Simulation summary

Task: estimate the PBEsol result for WCo4Al [P-3m1].
Answer: net magnetization 0.15 Bohr magnetons per atom